Calculations on Ru(0001) on La2SiO5(100) (X1 oxyorthosilicate structure) with r²SCAN+rVV10 with HSE06 band edges yield an electron barrier of 2.68 eV.
With r²SCAN+rVV10, we obtain for graphite-structured C(0001) with a Ti(0001) overlayer (remark: this method failed its lab check) a work of separation of 2.14 J/m², a work of adhesion (at most twice the metal's surface energy) of 2.14 J/m² and a contact angle of 96 degrees. In experiments on Ti on C (graphite), the work of adhesion is 2.92 J/m² (2073 K, liquid metal, contact angle).
Calculations on Zr₅Pb₃ on AlGaN₂(0001) with DFT-r2SCAN yield an interface energy of 1.00 J/m².
Calculations on ZrB₁₂ on 6H-SiC(0001̄) with DFT-r2SCAN yield an interface energy of 1.38 J/m².
Calculations on tetragonal InGaSb₂(112) [zincblende (110)] covered by cubic YbHg(110) with r²SCAN+rVV10 (remark: this method failed a lab check: work of separation) yield a work of separation of 1.40 J/m².
With r²SCAN+rVV10 with HSE06 band edges, we obtain for hexagonal V₂AlC(0001) on a cubic AlAs(110) substrate (remark: this method failed a lab check: a barrier's change between two metals on one substrate) an electron barrier of 0.53 eV and a hole barrier of 1.45 eV.
Calculations on I4/m Ga2Te5(121) on C2/m GaTe(20-1) with r²SCAN+rVV10 with HSE06 band edges yield a valence offset (film less substrate) of -0.58 eV and a conduction offset (film less substrate) of -0.74 eV.
Calculations on hexagonal Ti(0001) covered by tetragonal LaOBr(001) with r²SCAN+rVV10 (remark: this method missed its lab check) yield a static permittivity of the film's bulk crystal along the normal of 11.1 and an electronic permittivity of the film's bulk crystal along the normal of 4.27.